DFT results

We ran PBEsol on ScZrAl4 intermetallic in No. 216 (on the lattice of ScZrGa4) and found that its electron-phonon resistivity at 300 K is 16.4 μΩ·cm.
We ran PET-MAD-S 1.6 (machine-learned potential) on Rb2InBiBrCl5 in P1 and found that its shear sound speed (polycrystalline) is 1.232 km/s and its Debye temperature (elastic) is 125.1 K.